| Crystal | Case | Theory | Shortest bond from adsorbate Si to surface Ni [Å] | Shortest bond from adsorbate Si to surface Si [Å] |
|---|---|---|---|---|
| atomic Si adsorbed on Si-terminated NiSi2(111) precovered with 5.2 CH3 per nm² | A = 1.15 nm² | rev-vdW-DF2 | 2.42 | 2.53 |